DFT results

The reaction Si-O + H2O → Si-OH + H-O of one molecule with one Si-O bond in SiO₂ in a low-density amorphous state (representative scissile bond of 1.63 Å, attacked Si center 4-fold coordinated by O, departing O 2-fold by Si with a bond angle of 127°) was studied in PBE0-D3(BJ) on r2SCAN+rVV10 geometries (remark: barely checked against measurements; the glass is a bond-switching model; probably about 0.2 eV too low, to judge by coupled cluster on molecules), where its E_TS (vs. free gas + empty glass) equals 1.43 eV and its reaction barrier measured from the molecule's most stable state beside the bond equals 1.87 eV.